Calculated properties

Pd2Co3Pt2Ni (space group I-4m2), (100) plane strained biaxially by +1.5%, remaining dimensions unchanged
functional: HSE06 hybrid DFT
remark: doubtful: the cells may differ in a second way, such as a distortion that only some of them made, so their differences needn't come from the stated change
density of states within about 0.2 eV of the Fermi energy: 0.319 states/eV per atom